In experiments on CsCl (Pm-3m), the shear modulus is 10 GPa (cubic, 293 K, polycrystal average from single-crystal data), the Young's modulus is 25 GPa (cubic, polycrystal, 293 K), the C11 is 36.44 GPa (single crystal, 298 K), the C12 is 8.848 GPa (300 K) and the C44 is 8.17 GPa (CsCl type, single crystal, 286 K, adiabatic). At the DFT (PBE) level, α-cesium chloride [Pm-3m] shows a polycrystalline shear modulus in the Voigt-Reuss-Hill approximation of 7.48 GPa, a VRH-averaged elastic modulus E of 19.15 GPa, a c11 of 32.50 GPa, a c12 of 5.49 GPa and a c44 of 4.92 GPa.